DFT results

crystal, space group, case, method, remark, quantum efficiency under 780 nm illumination [%], bandwidth-efficiency product [GHz]
KSb2Se4, P-1, "wavelength: 780, thickness: 2500, diameter: 30, bias: 5, gap: HSE06, bands: semilocal, hole mobility: 5, permittivity: 16", "a photodiode's simulation (drift-diffusion from r2SCAN+rVV10 and HSE06, with an input set by hand)", with an input set by hand, 0.00, 0.00